TiTaSiGe (Pmmm) by PBE => near-Fermi-level density of states (DOS, window half-width ≈ 0.2 eV) 0.542 states/eV per atom
strontium niobium tin oxide Sr2NbSnO6 (P4/mmm) by SevenNet-0 (machine-learned potential) => lowest optical phonon frequency at Γ (imaginary shown as negative) 36.68 cm^-1
cadmium ferrite (CdFe2O4) (I41/amd) by PET-OMat-S (machine-learned potential) (remark: doubtful) => lowest optical phonon frequency at Γ (imaginary shown as negative) 114.0 cm^-1
MoGeSi (Cmmm), uniaxial strain ε = -2.4% along [001] by PBE => near-Fermi-level density of states (DOS, window half-width ≈ 0.2 eV) 0.163 states/eV per atom, elastic strain energy 10.60 meV/atom, uniaxial tensile stress (negative in compression) -9.816 GPa